## LiAsO3 [#15]
r2SCAN meta-GGA results
shear modulus: 33.4 GPa
Young's modulus: 82.7 GPa
Poisson ratio: 0.24
density: 3.72 g/cm³
hydrostatic bulk modulus: 47.6 GPa
universal anisotropy index: 1.0
measured: density 3.66 g/cm³ (single crystal, pycnometry)

## SmFe2Ge2 [#139]
r2SCAN meta-GGA results
shear modulus: 57.4 GPa
Young's modulus: 147 GPa
Poisson ratio: 0.28
density: 7.88 g/cm³
hydrostatic bulk modulus: 111 GPa
universal anisotropy index: 0.26

## SrPdPtBi2 [#11]
r2SCAN+rVV10 results
shear modulus: 17.2 GPa
Young's modulus: 48.1 GPa
Poisson ratio: 0.40
density: 10.7 g/cm³
hydrostatic bulk modulus: 79.2 GPa
universal anisotropy index: 0.46

## LaSnBi [#63]
r2SCAN+rVV10 results
shear modulus: 35.2 GPa
Young's modulus: 87.5 GPa
Poisson ratio: 0.24
density: 8.31 g/cm³
hydrostatic bulk modulus: 55.7 GPa
universal anisotropy index: 0.47

## Pt3Te2 [#15]
r2SCAN meta-GGA results
shear modulus: 46.2 GPa
Young's modulus: 125 GPa
Poisson ratio: 0.35
density: 13.9 g/cm³
hydrostatic bulk modulus: 137 GPa
universal anisotropy index: 0.43

## NbNiSi [#62]
r2SCAN meta-GGA results
shear modulus: 104 GPa
Young's modulus: 270 GPa
Poisson ratio: 0.30
density: 7.43 g/cm³
hydrostatic bulk modulus: 222 GPa
universal anisotropy index: 0.23

## La2Pd3AuAl4 [#115]
r2SCAN meta-GGA results
shear modulus: 20.6 GPa
Young's modulus: 57.8 GPa
Poisson ratio: 0.41
density: 7.47 g/cm³
hydrostatic bulk modulus: 103 GPa
universal anisotropy index: 4.2

## Y6GeSe2S3 [#12]
r2SCAN meta-GGA results
shear modulus: 53.1 GPa
Young's modulus: 132 GPa
Poisson ratio: 0.24
density: 5.22 g/cm³
hydrostatic bulk modulus: 86.1 GPa
universal anisotropy index: 0.99